{"compound": "B₄N₂AsP", "space_group": "Pm", "system": "at 4.5 GPa", "method": "AM05", "volume per atom [A^3/atom]": 8.8}
{"compound": "In₅PAs₄", "space_group": "I4̄m2", "system": "(001)-plane biaxial strain: +2.4%", "method": "GFN1-xTB (tight binding)", "volume per atom [A^3/atom]": 28.1}
{"compound": "Al2PSb", "space_group": "R3m", "system": "+1.5% uniaxial strain along [0001]", "method": "MACE-MPA-0 (machine-learned potential)", "E_strain [meV/atom]": 1.744, "stress along the uniaxial loading direction (positive for tension) [GPa]": 1.488}
{"compound": "CrSi2-type tantalum digermanide", "method": "hybrid DFT (HSE06)", "lowest ω_opt(Γ) (< 0 if imaginary) [cm⁻¹]": 81.31}
{"compound": "La2CuAsS5", "space_group": "Ima2", "method": "DFT-PBEsol", "bulk modulus B [GPa]": 71}
{"compound": "PtNiO₄", "space_group": "P2/m", "method": "PBEsol+DMFT", "computed bandgap [eV]": 0.00}
{"compound": "CdCu2GeTeSe3", "space_group": "Cm", "method": "DFT-PBEsol", "ΔH_f [eV per atom]": -0.26}
{"compound": "La₂CdCu", "space_group": "Amm2", "method": "PET-OMat-S (machine-learned potential)", "ΔH_f [eV per atom]": -0.17}
{"compound": "MgLa₂GeO₆", "space_group": "R3̄", "system": "at 20 GPa", "method": "DFT-PBEsol", "remark": "without LO-TO splitting", "highest phonon wavenumber at q = 0 (without LO–TO splitting) [cm⁻¹]": 822}
{"compound": "YInGaAlN₄", "space_group": "Pm", "method": "r²SCAN+D3(BJ)", "computed smallest direct gap [eV]": 1.932}
{"compound": "SrAg2Te2", "space_group": "P-3m1", "method": "DFT-PBEsol", "electron effective mass [m_e]": 0.09}
{"compound": "GeSiO4", "space_group": "Cc", "method": "DFT (r2SCAN)", "lowest ω_opt(Γ) (< 0 if imaginary) [cm⁻¹]": 37.94, "one-third of the trace of the high-frequency dielectric tensor": 2.354, "static refractive index n(0) averaged over directions": 1.534}